{"compound": "GaAl2As3", "space_group": "P63mc", "system": "(10-10) surface, 6.9 Å film", "method": "DFT-HSE06", "calculated band gap [eV]": 2.05}
{"compound": "MoAl4", "space_group": "Cm", "system": "Ge substituting for Al (site 1 of 7), 1 in 24", "method": "OFR2", "density of states within about 0.4 eV of the Fermi level [states/eV per atom]": 0.303}
{"compound": "Ge3SiC4", "space_group": "Pm", "system": "Ga substituting for Si (GaSi), 1 in 4", "method": "DFT-r2SCAN", "substitution energy [eV]": -0.20}
{"compound": "rock salt YTe", "space_group": "Fm-3m", "method": "DFT-PBEsol", "density of states within about 0.4 eV of the Fermi level [states/eV per atom]": 0.536}
{"compound": "NaTlO2", "space_group": "I4_1/amd", "method": "DFT-r2SCAN", "volume [Å³ per atom]": 13.4}
{"compound": "Ga3BN3P", "space_group": "P3m1", "system": "neutral B-on-P antisite (BP), 32-atom cell", "method": "DFT-HSE06", "calculated widest gap near the Fermi level [eV]": 0.211, "calculated gap between filled and empty levels [eV]": 0.000}
{"compound": "TiMo6Co", "space_group": "C2/m", "system": "neutral Mo vacancy (next to 3 Co, 10 Mo and 1 Ti), 24-atom cell", "method": "r2SCAN+rVV10", "spin polarisation near the Fermi level [%]": 7.52, "net spin moment of the cell [μB]": 5.52, "largest spin moment on one atom [μB]": 1.782}
{"compound": "V3Cr2(001) surface", "space_group": "I4/mmm", "system": "14.5 Å film", "method": "DFT-HSE06", "density of states within about 0.2 eV of the Fermi level [states/eV per atom]": 0.736}
{"compound": "In7GaSe5S3", "space_group": "P3m1", "system": "neutral S vacancy (site 3 of 3), 48-atom cell, from the pure elements", "method": "r2SCAN+rVV10", "formation energy [eV]": 2.84}
{"compound": "Ba4AgAuO4F2", "space_group": "C2/m", "method": "N12-SX", "remark": "doubtful: it includes the strain energy of another functional's geometry", "energy of mixing from Ba2AuO2F and Ba2AgO2F in the R-3m structure [meV/atom]": -0.301}
{"compound": "Mn2FeAl3", "space_group": "P4/mmm", "system": "(101) surface, 10.8 Å film", "method": "DFT-PBEsol", "mean distance to the nearest neighbour [Å]": 2.475, "distance between the film's outermost nuclei [Å]": 9.869, "shortest distance between two atoms [Å]": 2.396}
{"compound": "K2MnGeF6", "space_group": "R-3", "method": "PBEsol+DMFT", "largest lasting moment of a d shell in the paramagnet [μB]": 4.902, "largest instantaneous moment of a d shell [μB]": 4.912}
{"compound": "MgAu8Ga2", "space_group": "P-1", "system": "neutral Mg-on-Ga antisite (MgGa), 33-atom cell, from the pure elements", "method": "DFT-HSE06", "remark": "doubtful: it includes the strain energy of another functional's geometry", "formation energy [eV]": -1.04}
{"compound": "YNi2Zn4", "space_group": "I4/mmm", "method": "DFT-HSE06", "density of states within about 0.2 eV of the Fermi level [states/eV per atom]": 0.368}
{"compound": "VMnFeAl", "space_group": "F-43m", "system": "(110) surface, 6.0 Å film", "method": "DFT-PBEsol", "remark": "doubtful", "density of states within about 0.2 eV of the Fermi level [states/eV per atom]": 0.959, "spin polarisation near the Fermi level [%]": -29.99, "largest spin moment on one atom [μB]": 2.596}
{"compound": "TiTa5Pt2", "space_group": "P-4m2", "method": "DFT-HSE06", "density of states within about 0.4 eV of the Fermi level [states/eV per atom]": 0.588, "shear modulus (Hill average) [GPa]": 121.4, "Young's modulus (Hill average) [GPa]": 310.7, "elastic constant C11 [GPa]": 469.5, "elastic constant C12 [GPa]": 120.9, "elastic constant C13 [GPa]": 119.3}
{"compound": "CaTi2InGa3", "space_group": "Fmm2", "method": "DFT-r2SCAN", "transverse speed of sound in a polycrystal [km/s]": 2.922, "elastic Debye temperature [K]": 363.2}
{"compound": "Ir4SbAs3Te4", "space_group": "P1", "method": "DFT (LDA)", "remark": "doubtful: it includes the strain energy of another functional's geometry", "formation energy [eV per atom]": -0.31}
{"compound": "YCo2BGe(100) surface", "space_group": "I4mm", "system": "3.7 Å film", "method": "vdW-DF3-opt1", "remark": "doubtful", "density of states within about 0.2 eV of the Fermi level [states/eV per atom]": 0.858}
{"compound": "Nb4Pt", "space_group": "Fmmm", "system": "neutral Nb-on-Pt antisite (NbPt), 35-atom cell", "method": "DFT-r2SCAN", "mean outward shift of the defect site's first shell of neighbours [Å]": 0.022, "largest shift of a host atom [Å]": 0.118}
{"compound": "PdZrMoSe6", "space_group": "Cm", "system": "neutral vacancy on the Se sublattice (VSe) (site 4 of 6), 27-atom cell", "method": "DFT-HSE06", "density of states within about 0.4 eV of the Fermi level [states/eV per atom]": 0.213}
{"compound": "Ta2Mo3CrC6", "space_group": "P3m1", "system": "neutral vacancy on the Ta sublattice (VTa) (site 1 of 2), 48-atom cell", "method": "r2SCAN-L", "density of states within about 0.4 eV of the Fermi level [states/eV per atom]": 0.408}
{"compound": "BaSrBiF2(100) surface", "space_group": "I4mm", "system": "8.2 Å film", "method": "DFT (LDA)", "remark": "doubtful", "work function [eV]": 2.91}
{"compound": "Ni4Zn", "system": "(110) slab, about 12 Å thick ({210} on the underlying cubic axes)", "method": "DFT-PBEsol", "work function [eV]": 4.61}